First-principles data

LDA on r2SCAN+rVV10 geometries predicts that a free-standing (101) film of 6 cation layers cut from tetragonal (P42/nmc) ZrO2 (indexed on a 3.6 × 3.6 × 5.2 Å cell, with 2 H2O taken up on each face per 45 Å² cell) (remark: the same calculation in r2SCAN+rVV10 missed its lab check) has a surface energy (mean of both faces, relative to the crystal and free H2O at 0 K) of 0.32 J/m² and an energy change from the bare film (per H2O taken up, negative if favorable) of -1.548 eV.